Within HSE06@PBE, GaAl2PAs2 (11-20) (P3m1, no. 156) (4.0 Å slab) is found to have an electron affinity χ of 3.43 eV. Within PBE, the (11-20) surface of SiGe (R-3m) (7.9 Å film, hydrogen-capped) is found to have an electron affinity χ of 3.36 eV. In the lab, ZrO2 (phase not stated) shows an electron affinity of 2.5 eV. Within revPBE, t-ZrO2 (100) (9.1 Å slab) is found to have an electron affinity χ of 2.02 eV. AlB3N4 (11-20) (P3m1, no. 156) (6.8 Å slab) was studied in PBE, where its electron affinity χ equals 3.12 eV. ordered Hf0.5Zr0.5O2 (100) (Pmmn, no. 59) (5.4 Å slab) was studied in PBE, where its electron affinity χ equals 2.10 eV. Within LDA, MgGeO3 (100) (C2/m, no. 12) (5.3 Å slab) is found to have an electron affinity χ of 4.97 eV. Experiment gives Nb2O5 (phase not stated) an electron affinity of 4.25 eV (from conduction band minimum versus vacuum). The (010) surface of Nb2O5 (Pmmn) (19.3 Å film) was studied in LAK, where its electron affinity χ equals 4.51 eV. RbAuO (110) (I4/mmm, no. 139) (7.0 Å slab) was studied in LDA, where its electron affinity χ equals 1.72 eV. A 2D slab of ordered In0.5Ga0.5S (R3m, no. 160) (4 ML) was studied in LDA (remark: doubtful), where its electron affinity χ equals 5.63 eV. Measurements on BN (cubic, F-43m) find an electron affinity of -0.3 eV. Within optB88-vdW, w-BN (10-10) (P63mc, no. 186) (4.4 Å slab) is found to have an electron affinity χ of 1.48 eV. A slab cut parallel to the (001) plane of HfO2 (thickness t ≈ 8 Å) was studied in PBE, where its electron affinity χ equals 3.00 eV. ullmannite-type PdSbS (001) (P213, no. 198) (12.5 Å slab) was studied in PBE, where its electron affinity χ equals 4.76 eV.